DFT results

C at the Σ7 symmetric tilt grain boundary with [0001] tilt axis and (21-30) boundary plane in hcp Ru, solute replacing Ru at 0.4 Å from the GB plane, coverage of 1 atom per 0.61 nm² | r²SCAN (remark: this method missed its lab check; the solute relaxes over 1 Å off that site) | solute binding energy relative to an interstitial site in bulk Ru, negative if bound -0.53 eV